Simulation summary

Task: estimate the r2SCAN+rVV10 result for the etch step (*O)3Si(CH3) + H2O(g) → (*O)2Si(CH3)(OH) + *OH (H2O breaking the Si-O back bond) on α-cristobalite SiO2(101) with 4.9 Si-CH3 per nm² (1.63 nm² cell) (remark: charges from the smooth valence density).
Answer: Bader charge on the reacting Si in the TS 3.13 e and Bader charge on the reacting H in the TS 0.69 e